Task: estimate the r2SCAN result for H₃Li₂Pd in #12.
Answer: net magnetization 0.00 μB per atom

Q: What does AMSET without the carriers' screening of phonons (r²SCAN's bands fitted to HSE06's, with spin-orbit coupling) give for Co₄Ge₃Sb₆Te₃ in #148 (temperature: 300, bands: hse06, carriers: electrons, doping: 19)?
A: The electron mobility at 300 K (AMSET) is 90 cm2/V·s, the AMSET electron mobility along the second-best axis at 300 K is 81 cm2/V·s, the polar optical phonon (POP) fraction of intrinsic electron scattering at 300 K is 90 %, the 1/τ_POP (electrons, pure crystal, 300 K) is 18.3 per ps, the AMSET carrier mobility at an n-type doping level of 10¹⁹ cm⁻³ and T = 300 K is 60 cm2/V·s and the electrical conductivity σ calculated with AMSET for 10¹⁹ cm⁻³ electron doping at 300 K is 96 S/cm.